First-principles data

Crystal, Symmetry, System, Functional, Remark, "Peak traction (in rigid separation, estimated at r2SCAN's peak opening) [GPa]"
cubic BN (boron nitride), "F-43m, No. 216", "(111) cleavage, cleavage between adjacent B and N planes spaced 1.56 Å apart", r2SCAN+rVV10 on r2SCAN geometries, not checked against measurements, 101.4